Calculated properties

- Ge transport along the (10-12)/[1-210] symmetric tilt grain boundary in hexagonal close-packed Ru: RPBE (remark: the same calculation in r2SCAN missed its lab check; may depend on the cell's width) Em(Ge_i) along [10-1-1], interstitial or interstitialcy 2.16 eV
- amorphous In-Ga oxide (In:Ga = 1:2), O atom (bonded to 3 In; 3.36 Å from the defect) at an O vacancy holding one H (charge +1; as H on metal; the missing O was bonded to 1 In and 2 Ga; nearest metals Ga at 1.7 Å, In at 2.0 Å, Ga at 2.6 Å, Ga at 3.3 Å and In at 3.4 Å): r2SCAN (remark: such values missed their lab check; a learned potential made the glass) ¹⁷O quadrupole coupling constant (C_Q) 4.92 MHz, quadrupolar asymmetry parameter ηQ 0.79
- H2O2-mediated cleavage of the Ge–N bond in aqueous solution (O–O bond preserved, oxidised germanium nitride surface modelled as a GeF3-NH2 cluster), 3 added explicit waters, c(etchant) = 1 mol/L, along the associative path: LC-ωPBE-D3(BJ)/SMD//B3LYP-D4 (remark: this method missed its lab check) ΔG‡ at 25 °C (maximum rise in G from the reactants or any prior minimum) 86.8 kJ/mol, common logarithm of the transition-state theory (TST) rate per bond per second in 1 molar etchant at 25 °C -2.4
- a-InZnO (In:Zn = 2:1), O atom (neighbours Zn at 1.98 Å (which has 4 O), In at 2.11 Å (5 O), In at 2.16 Å (5 O), In at 2.22 Å (5 O)), quenched sample no. 4, free of defects, convolved with a 1 eV broadening function, energies calibrated on the observed peak of ZnO: r2SCAN with a full core hole (remark: not checked against measurements; a learned potential made the glass) O K-edge absorption cross section at the 1st of 2 peaks 1.36 Mb, σ_abs at O K-edge peak 2 of 2 0.78 Mb
- a shorted capacitor of polar (Pca21) Hf0.5Zr0.5O2 (111) between Ir(111) electrodes, 6 cation planes thick, ordered alloy, fcc Ir strained to fit the film, abrupt single-domain model, polarization counted from cubic fluorite, with 1/2 O added for each outermost cation at its top interface, polarized toward the top interface, planes counted from the interface that the polarization points away from: r2SCAN+rVV10 (remark: not checked against measurements) layer-averaged cation Bader charge (cation layer 1) 2.61 e, layer-averaged cation Bader charge (cation layer 2) 2.67 e, layer-averaged cation Bader charge (cation layer 3) 2.67 e, layer-averaged cation Bader charge (cation layer 4) 2.67 e, layer-averaged cation Bader charge (cation layer 5) 2.67 e, layer-averaged cation Bader charge (cation layer 6) 2.63 e
- hydroxylated wurtzite ZnO(0001) surface with 5.6 OH per nm² in bridge sites, surface Zn atom (bonded to 3 O, and to N of the adsorbate; 1.2 Å below the adsorbate-free surface's top heavy atom; one of 2 alike) beside the adsorbed product of the step OH* + NH3 → NH2* + H2O, at a coverage of 0.92/nm²: r2SCAN+rVV10 (remark: the slab has an unscreened polarization field; the product may have lower forms) smallest bond length d(Zn–O) 1.97 Å, largest bonded Zn–O distance 1.99 Å, r(Zn_surf–N_ads) 2.03 Å
- O vacancy near the Si(001)/SiO2 boundary (model no. 3), 5.7 Å into the amorphous SiO2 from interface 1, total charge 0, reaction: Si-Si + NH3 → Si-NH2 + H-Si: HSE06 (remark: one path at one site in one model; an end point may not be fully relaxed; may include a change elsewhere in the stack; not checked against measurements) forward reaction barrier 0.96 eV, Ea,rev 2.20 eV, energy difference between final and initial states, E_f − Ei -1.24 eV
- (10-10)-oriented AlN functionalized with a single NH2 at every surface Al site and a single H at every surface N site, reaction N-AlCl2* + NH2 → N-AlCl(NH2)* + Cl (ligand's substitution by a radical; following N-H* + AlCl3 → N-AlCl2* + HCl; the grafted Al is bonded to one N and two NH2 of the surface), 0.93 nm² supercell: RPBE//r2SCAN+rVV10 (remark: not checked against measurements; a barrierless path may exist) reaction barrier with respect to the adsorbed initial state 0.62 eV, saddle-point energy relative to the reactant asymptote 0.59 eV, backward activation energy from the adsorbed product complex 0.84 eV, maximum rise in energy from any state to a later one on the full reaction and desorption profile 1.01 eV
- Ni(CH3N(CH2)CH2CH2N(CH3)CH3)(ads) on NiAl(100) with outermost Al layer: rev-vdW-DF2 adsorbate Ni–N bond length 2.04 Å
- Mo(C6H6)2 on Si-terminated tetragonal MoSi2(112) with 19.4 preadsorbed Mo atoms per nm², surface cell area 1.65 nm²: optB88-vdW//rev-vdW-DF2 (remark: the same calculation in rev-vdW-DF2 missed its lab check on clean surfaces; the surface itself rearranges; an adsorbed state may be short-lived; it binds differently on the clean surface) change in adsorption energy relative to the clean surface (positive = weaker binding) -5.19 eV
- amorphous SiO2 with 4.1 OH per nm², band of the N-C stretch of CH3 bonded to N (mixed with the N-C stretch of CH2 bonded to C and N; C-C stretch of CH3 bonded to C; the 2nd highest in wavenumber of 3 such; 2 modes per cell) at the reacting site after the step O-H* + Hf(NEtMe)4 → O-Hf(NEtMe)3* + HNEtMe, 1.5 nm² cell: rev-vdW-DF2 (remark: one small patch, and a learned potential made the glass; the product may have lower forms) ⟨d⟩ of the stretching bonds 1.464 Å
- reaction Ti(CH3CH(CH3)O)4* → TiO(CH3CH(CH3)O)3* + CH3CHCH3* on N/Ti-terminated TiN(100): harmonic transition-state theory on optB88-vdW//rev-vdW-DF2 (remark: the same calculation in rev-vdW-DF2 missed its lab check on barriers) log10 of the rate constant of the forward reaction in s⁻¹ at 200 °C 3.0, log10 of the rate constant of the forward reaction in s⁻¹ at 300 °C 5.0, log10 of the rate constant of the forward reaction in s⁻¹ at 400 °C 6.3, log10 of the reverse rate constant in s⁻¹ at 300 °C, per site at unit coverages 0.3, log10 of the reactive sticking probability at 300 °C 0.0
- NH2/NH-terminated a-Si3N4, reconstructed, then dosed with HF at 6.9 nm⁻², recoil ejection of SiF2(NH2)(NH3) from the surface, kick along the outward normal to the group fragment of 1 Si, 2 F, 2 N and 5 H as a whole, which has 1 Si-N bond to the surface and whose Si lies 1.24 Å below the highest atom, 1.16 nm² cell at 0 K: r2SCAN (remark: a learned potential made the glass) mean Bader charge on the bonded N neighbors before the kick -1.99 e
- baddeleyite (ZrO2), Ga substitutional on Zr complexed with a Ti substitutional on Zr, charge 0, spin 1/2, about C1 symmetry, nucleus: O with 1 Ga at 1.99 Å and 3 Zr at 2.22 to 2.40 Å, 2.59 Å from the atom with the most spin: HSE06 (remark: a lower, rearranged state exists) isotropic part of the ¹⁷O hyperfine tensor -9.71 MHz, ¹⁷O anisotropic HFCC A_aniso (A∥ = A_iso + 2A_aniso) -9.11 MHz, quadrupolar coupling constant χ of oxygen-17 -2.81 MHz, electric field gradient asymmetry parameter 0.52, net spin within the atom's Voronoi cell 0.051 electrons, net s-electron spin within the atom's projector augmented-wave sphere 0.002 electrons
- amorphous InGaZnO_x (In/Ga/Zn molar ratio 2/1/3), In atom (neighbours O at 2.09, 2.14, 2.18, 2.19, 2.20 and 2.39 Å; nearest metal Zn at 2.95 Å), undefected host, quenched structure no. 5: LAK ΔSCF on r2SCAN geometries (remark: not checked against measurements; a learned potential made the glass) core-electron binding energy shift ΔCEBE of In 3d from the In mean in the defect-free film -0.03 eV
- zinc-blende InP (space group F-43m), N on P's site next to a vacancy of P, in its lowest form at each charge: HSE06 (+3/+1) charge transition level above the VBM at -1.5% hydrostatic volume change 0.155 eV, (+3/+1) charge transition level above the VBM at +1.5% hydrostatic volume change 0.383 eV, ε(+3/+1) − E_VBM at -2% (001) biaxial strain, lowest-energy orientation 0.027 eV, ε(+3/+1) − E_VBM at +2% (001) biaxial strain, lowest-energy orientation 0.270 eV, Fermi level above EV at which the stable charge state changes between +3 and +1, for the lowest-energy defect orientation at -1% strain under uniaxial stress along [110] 0.158 eV, Fermi level above EV at which the stable charge state changes between +3 and +1, for the lowest-energy defect orientation at +1% strain under uniaxial stress along [110] 0.270 eV